1. NiAl2 (P-3m1): DFT-LDA volume 13.2 Å³/atom